DFT results

Task: estimate the DFT-PBEsol result for γ′-Cu₃Al (cell chosen so that a < b) (remark: not checked against measurements).
Answer: ballistic-limit conductance per cross-sectional area, current crossing the (111) plane 0.996 ×10¹⁵ S/m² and ballistic conductance per area, mean over all planes 0.987 ×10¹⁵ S/m²

Task: estimate the r²SCAN with spin–orbit coupling result for LaRhIn₂ in Cmcm, No. 63 (structure optimized with r2SCAN, axes chosen so that b > c > a).
Answer: ballistic-limit conductance per cross-sectional area, current crossing the (001) plane 0.391 ×10¹⁵ S/m², ballistic-limit conductance per cross-sectional area, current crossing the (100) plane 0.341 ×10¹⁵ S/m², ballistic-limit conductance per cross-sectional area, current crossing the (010) plane 0.341 ×10¹⁵ S/m², ballistic-limit conductance per cross-sectional area, current crossing the (110) plane 0.353 ×10¹⁵ S/m², ballistic-limit conductance per cross-sectional area, current crossing the (101) plane 0.360 ×10¹⁵ S/m² and ballistic-limit conductance per cross-sectional area, current crossing the (011) plane 0.391 ×10¹⁵ S/m²

Task: estimate the LAK result for nickel monophosphide (NiP) in Pbca, No. 61 (structure optimized with r2SCAN, axes chosen so that b > c > a).
Answer: ballistic-limit conductance per cross-sectional area, current crossing the (001) plane 0.239 ×10¹⁵ S/m², ballistic-limit conductance per cross-sectional area, current crossing the (100) plane 0.245 ×10¹⁵ S/m², ballistic-limit conductance per cross-sectional area, current crossing the (010) plane 0.275 ×10¹⁵ S/m², ballistic-limit conductance per cross-sectional area, current crossing the (110) plane 0.257 ×10¹⁵ S/m², ballistic-limit conductance per cross-sectional area, current crossing the (101) plane 0.249 ×10¹⁵ S/m² and ballistic-limit conductance per cross-sectional area, current crossing the (011) plane 0.256 ×10¹⁵ S/m²

Q: What does DFT-r2SCAN give for ZrAl3-type Pd₃In (r2SCAN-relaxed structure)?
A: The ballistic-limit conductance per cross-sectional area, current crossing the (001) plane is 0.218 ×10¹⁵ S/m², the ballistic-limit conductance per cross-sectional area, current crossing the (100) plane is 0.251 ×10¹⁵ S/m², the ballistic-limit conductance per cross-sectional area, current crossing the (110) plane is 0.244 ×10¹⁵ S/m², the ballistic-limit conductance per cross-sectional area, current crossing the (101) plane is 0.247 ×10¹⁵ S/m² and the ballistic-limit conductance per cross-sectional area, current crossing the (111) plane is 0.246 ×10¹⁵ S/m².

Task: estimate the DFT-PBEsol result for B19 WIr (r²SCAN meta-GGA geometry, axes labelled c, a, b from longest to shortest).
Answer: ballistic-limit conductance per cross-sectional area, current crossing the (001) plane 0.797 ×10¹⁵ S/m², ballistic-limit conductance per cross-sectional area, current crossing the (100) plane 1.02 ×10¹⁵ S/m², ballistic-limit conductance per cross-sectional area, current crossing the (010) plane 1.01 ×10¹⁵ S/m², ballistic-limit conductance per cross-sectional area, current crossing the (110) plane 1.06 ×10¹⁵ S/m², ballistic-limit conductance per cross-sectional area, current crossing the (101) plane 0.964 ×10¹⁵ S/m² and ballistic-limit conductance per cross-sectional area, current crossing the (011) plane 0.996 ×10¹⁵ S/m²

Task: estimate the DFT-PBEsol result for Li₂RhIn in F-43m, No. 216 (r2SCAN-relaxed structure).
Answer: ballistic-limit conductance per cross-sectional area, current crossing the (001) plane 0.726 ×10¹⁵ S/m², ballistic-limit conductance per cross-sectional area, current crossing the (110) plane 0.684 ×10¹⁵ S/m² and ballistic-limit conductance per cross-sectional area, current crossing the (111) plane 0.687 ×10¹⁵ S/m²

Q: What does DFT-PBEsol give for BaAu2Sn2 in P4/nmm (r2SCAN structure)?
A: The ballistic-limit conductance per cross-sectional area, current crossing the (001) plane is 0.285 ×10¹⁵ S/m², the ballistic-limit conductance per cross-sectional area, current crossing the (100) plane is 0.542 ×10¹⁵ S/m², the ballistic-limit conductance per cross-sectional area, current crossing the (110) plane is 0.526 ×10¹⁵ S/m², the ballistic-limit conductance per cross-sectional area, current crossing the (101) plane is 0.522 ×10¹⁵ S/m² and the ballistic-limit conductance per cross-sectional area, current crossing the (111) plane is 0.515 ×10¹⁵ S/m².

Q: What does DFT-HSE06 give for Zr₅Ir₃ in P6₃/mcm, No. 193 (r2SCAN-relaxed structure)?
A: The ballistic-limit conductance per cross-sectional area, current crossing the (0001) plane is 0.506 ×10¹⁵ S/m², the ballistic-limit conductance per cross-sectional area, current crossing the (10-10) plane is 0.294 ×10¹⁵ S/m², the ballistic-limit conductance per cross-sectional area, current crossing the (11-20) plane is 0.294 ×10¹⁵ S/m² and the ballistic-limit conductance per cross-sectional area, current crossing the (10-11) plane is 0.460 ×10¹⁵ S/m².

Q: What does r²SCAN with spin–orbit coupling give for Th3P4-type La₃Se₄ (r2SCAN-relaxed structure) (remark: without dispersion, so weakly bound layers or chains may lie too far apart)?
A: The ballistic-limit conductance per cross-sectional area, current crossing the (001) plane is 0.275 ×10¹⁵ S/m², the ballistic-limit conductance per cross-sectional area, current crossing the (110) plane is 0.282 ×10¹⁵ S/m² and the ballistic-limit conductance per cross-sectional area, current crossing the (111) plane is 0.296 ×10¹⁵ S/m².

Q: What does LAK give for Re₂C in P6₃/mmc, No. 194 (remark: not checked against measurements)?
A: The ballistic-limit conductance per cross-sectional area, current crossing the (0001) plane is 0.886 ×10¹⁵ S/m², the ballistic-limit conductance per cross-sectional area, current crossing the (10-10) plane is 0.497 ×10¹⁵ S/m², the ballistic-limit conductance per cross-sectional area, current crossing the (11-20) plane is 0.495 ×10¹⁵ S/m², the ballistic-limit conductance per cross-sectional area, current crossing the (10-11) plane is 0.556 ×10¹⁵ S/m² and the ballistic conductance per area, mean over all planes is 0.671 ×10¹⁵ S/m².

Task: estimate the LAK result for Hg₂Cd in I4/mmm, No. 139 (r2SCAN-relaxed structure) (remark: the lattice has imaginary phonons at 295 K in one or more functionals).
Answer: ballistic-limit conductance per cross-sectional area, current crossing the (001) plane 0.711 ×10¹⁵ S/m², ballistic-limit conductance per cross-sectional area, current crossing the (100) plane 0.573 ×10¹⁵ S/m², ballistic-limit conductance per cross-sectional area, current crossing the (110) plane 0.576 ×10¹⁵ S/m², ballistic-limit conductance per cross-sectional area, current crossing the (101) plane 0.625 ×10¹⁵ S/m² and ballistic-limit conductance per cross-sectional area, current crossing the (111) plane 0.604 ×10¹⁵ S/m²

Task: estimate the DFT-HSE06 result for CaPdSn₂ in Cmcm, No. 63 (structure optimized with r2SCAN, axes chosen so that b > c > a).
Answer: ballistic-limit conductance per cross-sectional area, current crossing the (001) plane 0.432 ×10¹⁵ S/m², ballistic-limit conductance per cross-sectional area, current crossing the (100) plane 0.360 ×10¹⁵ S/m², ballistic-limit conductance per cross-sectional area, current crossing the (010) plane 0.384 ×10¹⁵ S/m², ballistic-limit conductance per cross-sectional area, current crossing the (110) plane 0.382 ×10¹⁵ S/m², ballistic-limit conductance per cross-sectional area, current crossing the (101) plane 0.413 ×10¹⁵ S/m² and ballistic-limit conductance per cross-sectional area, current crossing the (011) plane 0.457 ×10¹⁵ S/m²

Task: estimate the DFT-r2SCAN result for BaPtGe₃ in I4mm, No. 107 (r2SCAN-relaxed structure).
Answer: ballistic-limit conductance per cross-sectional area, current crossing the (001) plane 0.345 ×10¹⁵ S/m², ballistic-limit conductance per cross-sectional area, current crossing the (100) plane 0.436 ×10¹⁵ S/m², ballistic-limit conductance per cross-sectional area, current crossing the (110) plane 0.431 ×10¹⁵ S/m², ballistic-limit conductance per cross-sectional area, current crossing the (101) plane 0.430 ×10¹⁵ S/m² and ballistic-limit conductance per cross-sectional area, current crossing the (111) plane 0.428 ×10¹⁵ S/m²

Q: What does TASK give for L10 PtCd (remark: not checked against measurements)?
A: The ballistic-limit conductance per cross-sectional area, current crossing the (001) plane is 0.748 ×10¹⁵ S/m², the ballistic-limit conductance per cross-sectional area, current crossing the (100) plane is 0.651 ×10¹⁵ S/m², the ballistic-limit conductance per cross-sectional area, current crossing the (110) plane is 0.593 ×10¹⁵ S/m², the ballistic-limit conductance per cross-sectional area, current crossing the (101) plane is 0.661 ×10¹⁵ S/m², the ballistic-limit conductance per cross-sectional area, current crossing the (111) plane is 0.634 ×10¹⁵ S/m² and the ballistic conductance per area, mean over all planes is 0.656 ×10¹⁵ S/m².

Q: What does DFT-PBEsol give for molybdenum phosphide (MoP) in P-6m2, No. 187 (remark: not checked against measurements)?
A: The ballistic-limit conductance per cross-sectional area, current crossing the (0001) plane is 0.761 ×10¹⁵ S/m², the ballistic-limit conductance per cross-sectional area, current crossing the (10-10) plane is 0.619 ×10¹⁵ S/m², the ballistic-limit conductance per cross-sectional area, current crossing the (11-20) plane is 0.627 ×10¹⁵ S/m², the ballistic-limit conductance per cross-sectional area, current crossing the (10-11) plane is 0.707 ×10¹⁵ S/m² and the ballistic conductance per area, mean over all planes is 0.683 ×10¹⁵ S/m².

Q: What does DFT-r2SCAN give for Ti₃O in P-31c, No. 163 (r2SCAN-relaxed structure)?
A: The ballistic-limit conductance per cross-sectional area, current crossing the (0001) plane is 0.285 ×10¹⁵ S/m², the ballistic-limit conductance per cross-sectional area, current crossing the (10-10) plane is 0.162 ×10¹⁵ S/m², the ballistic-limit conductance per cross-sectional area, current crossing the (11-20) plane is 0.165 ×10¹⁵ S/m² and the ballistic-limit conductance per cross-sectional area, current crossing the (10-11) plane is 0.199 ×10¹⁵ S/m².

Task: estimate the r²SCAN with spin–orbit coupling result for BaAl₂ in Fd-3m, No. 227 (r2SCAN-relaxed structure).
Answer: ballistic-limit conductance per cross-sectional area, current crossing the (001) plane 0.495 ×10¹⁵ S/m², ballistic-limit conductance per cross-sectional area, current crossing the (110) plane 0.504 ×10¹⁵ S/m² and ballistic-limit conductance per cross-sectional area, current crossing the (111) plane 0.505 ×10¹⁵ S/m²

Q: What does r²SCAN with spin–orbit coupling give for Y₃Os₈B₆ in Fmmm, No. 69 (r²SCAN geometry, a < b < c setting)?
A: The ballistic-limit conductance per cross-sectional area, current crossing the (111) plane is 0.363 ×10¹⁵ S/m².

Task: estimate the DFT-HSE06 result for La₄C₂Cl₅ in Immm, No. 71 (r²SCAN geometry, a < b < c setting) (remark: without dispersion, so weakly bound layers or chains may lie too far apart).
Answer: ballistic-limit conductance per cross-sectional area, current crossing the (001) plane 0.00997 ×10¹⁵ S/m², ballistic-limit conductance per cross-sectional area, current crossing the (100) plane 0.214 ×10¹⁵ S/m², ballistic-limit conductance per cross-sectional area, current crossing the (010) plane 0.0571 ×10¹⁵ S/m², ballistic-limit conductance per cross-sectional area, current crossing the (110) plane 0.192 ×10¹⁵ S/m², ballistic-limit conductance per cross-sectional area, current crossing the (101) plane 0.209 ×10¹⁵ S/m² and ballistic-limit conductance per cross-sectional area, current crossing the (011) plane 0.0521 ×10¹⁵ S/m²

Q: What does r²SCAN with spin–orbit coupling give for TiRuSi in Pnma, No. 62 (r²SCAN meta-GGA geometry, axes labelled c, a, b from longest to shortest)?
A: The ballistic-limit conductance per cross-sectional area, current crossing the (001) plane is 0.124 ×10¹⁵ S/m², the ballistic-limit conductance per cross-sectional area, current crossing the (100) plane is 0.101 ×10¹⁵ S/m², the ballistic-limit conductance per cross-sectional area, current crossing the (010) plane is 0.126 ×10¹⁵ S/m², the ballistic-limit conductance per cross-sectional area, current crossing the (110) plane is 0.120 ×10¹⁵ S/m², the ballistic-limit conductance per cross-sectional area, current crossing the (101) plane is 0.114 ×10¹⁵ S/m² and the ballistic-limit conductance per cross-sectional area, current crossing the (011) plane is 0.131 ×10¹⁵ S/m².

Task: estimate the LAK result for YCuIn in P-62m (r2SCAN structure).
Answer: ballistic-limit conductance per cross-sectional area, current crossing the (0001) plane 0.578 ×10¹⁵ S/m², ballistic-limit conductance per cross-sectional area, current crossing the (10-10) plane 0.229 ×10¹⁵ S/m², ballistic-limit conductance per cross-sectional area, current crossing the (11-20) plane 0.227 ×10¹⁵ S/m² and ballistic-limit conductance per cross-sectional area, current crossing the (10-11) plane 0.526 ×10¹⁵ S/m²

Task: estimate the LAK result for OsAl in Pm-3m (remark: not checked against measurements).
Answer: ballistic-limit conductance per cross-sectional area, current crossing the (001) plane 1.25 ×10¹⁵ S/m², ballistic-limit conductance per cross-sectional area, current crossing the (110) plane 1.34 ×10¹⁵ S/m², ballistic-limit conductance per cross-sectional area, current crossing the (111) plane 1.36 ×10¹⁵ S/m² and ballistic conductance per area, mean over all planes 1.33 ×10¹⁵ S/m²

Q: What does LAK give for BaSn in Cmcm (r2SCAN structure, axes c < a < b)?
A: The ballistic-limit conductance per cross-sectional area, current crossing the (111) plane is 0.0849 ×10¹⁵ S/m².

Task: estimate the DFT-PBEsol result for Al8Mo3 in C2/m (remark: not checked against measurements; it has a gap in HSE06, so may be no metal).
Answer: ballistic-limit conductance per cross-sectional area, current crossing the (111) plane 0.0179 ×10¹⁵ S/m² and ballistic conductance per area, mean over all planes 0.0201 ×10¹⁵ S/m²